First-principles data

Formula, Space group, Functional, Result
ZnCu₂CaSi, Imm2, r2SCAN, elastic stiffness C11 146 GPa; elastic stiffness C12 25.0 GPa; elastic stiffness C13 78.9 GPa; elastic stiffness C22 154 GPa; elastic stiffness C23 69.5 GPa; elastic stiffness C33 118 GPa
YSc3As4, Cmmm, r2SCAN, elastic stiffness C11 164 GPa; elastic stiffness C12 33.6 GPa; elastic stiffness C13 68.2 GPa; elastic stiffness C22 199 GPa; elastic stiffness C23 33.5 GPa; elastic stiffness C33 164 GPa
PdAu7, Fm-3m, r2SCAN, elastic stiffness C11 178 GPa; elastic stiffness C12 148 GPa; elastic stiffness C44 35.6 GPa
ScZn2Ge2, Cmcm, r2SCAN, elastic stiffness C11 178 GPa; elastic stiffness C12 59.1 GPa; elastic stiffness C13 47.2 GPa; elastic stiffness C22 127 GPa; elastic stiffness C23 57.0 GPa; elastic stiffness C33 178 GPa
C₁₈H₁₄N₄O₂, P1̄, r²SCAN+rVV10, elastic stiffness C11 26.7 GPa; elastic stiffness C12 12.5 GPa; elastic stiffness C13 2.8 GPa; elastic stiffness C22 20.7 GPa; elastic stiffness C23 8.1 GPa; elastic stiffness C33 29.5 GPa
SrZn2As2, I4/mmm, r2SCAN, elastic stiffness C11 139 GPa; elastic stiffness C12 12.2 GPa; elastic stiffness C13 24.8 GPa; elastic stiffness C33 109 GPa; elastic stiffness C44 5.2 GPa; elastic stiffness C66 14.1 GPa
Bi₃Sn₃La₂, Pmmm, r²SCAN+rVV10, elastic stiffness C11 78.0 GPa; elastic stiffness C12 54.2 GPa; elastic stiffness C13 51.4 GPa; elastic stiffness C22 72.5 GPa; elastic stiffness C23 48.8 GPa; elastic stiffness C33 69.2 GPa
Co₃NiPbO₈, C2/m, r²SCAN+U, elastic stiffness C11 287 GPa; elastic stiffness C12 85.8 GPa; elastic stiffness C13 62.7 GPa; elastic stiffness C22 289 GPa; elastic stiffness C23 63.0 GPa; elastic stiffness C33 179 GPa
ZnRh₂Ni₆, C2/m, r2SCAN, elastic stiffness C11 335 GPa; elastic stiffness C12 174 GPa; elastic stiffness C13 129 GPa; elastic stiffness C22 284 GPa; elastic stiffness C23 181 GPa; elastic stiffness C33 325 GPa
Mo₃W₆Nb₂, C2/m, r2SCAN, elastic stiffness C46 -21.5 GPa
Mn₃Si₄, I4/mmm, r2SCAN, elastic stiffness C11 359 GPa; elastic stiffness C12 188 GPa; elastic stiffness C13 139 GPa; elastic stiffness C33 440 GPa; elastic stiffness C44 54.8 GPa; elastic stiffness C66 136 GPa
dithallium sulfide, P31m, r²SCAN+rVV10, elastic stiffness C11 41.2 GPa; elastic stiffness C12 13.5 GPa; elastic stiffness C13 16.8 GPa; elastic stiffness C33 27.4 GPa; elastic stiffness C44 14.5 GPa; elastic stiffness C15 8.4 GPa
Pd₂YSi₂, I4/mmm, r2SCAN, elastic stiffness C11 215 GPa; elastic stiffness C12 73.8 GPa; elastic stiffness C13 121 GPa; elastic stiffness C33 231 GPa; elastic stiffness C44 71.6 GPa; elastic stiffness C66 46.8 GPa
ScAgIn2, P4/mmm, r2SCAN, elastic stiffness C11 116 GPa; elastic stiffness C12 53.7 GPa; elastic stiffness C13 59.1 GPa; elastic stiffness C33 115 GPa; elastic stiffness C44 45.5 GPa; elastic stiffness C66 43.5 GPa
In₃Te, Imma, r²SCAN+rVV10, elastic stiffness C44 6.4 GPa; elastic stiffness C55 10.7 GPa; elastic stiffness C66 2.8 GPa
Sc2Se3, C2/c, r2SCAN, elastic stiffness C11 83.3 GPa; elastic stiffness C12 27.6 GPa; elastic stiffness C13 29.0 GPa; elastic stiffness C22 111 GPa; elastic stiffness C23 39.4 GPa; elastic stiffness C33 114 GPa